Computed values

formula; symmetry; theory; spin wave stiffness [meV Å²]; exchange stiffness [pJ/m]
CoNi2Al3; No. 123; DFT (r2SCAN); 818; 4.4
BaInCr2O8; No. 147; DFT (r2SCAN); 335; 0.73